Simulation summary

r2SCAN+U run on double perovskite Ba2MnMoO6 in Fm-3m finished: lead of the lowest order, collinear or not, over parallel spins = 12 meV per magnetic atom
r2SCAN run on dolerophanite (copper(II) oxysulfate) finished: lead of the lowest order, collinear or not, over parallel spins = 12 meV per magnetic atom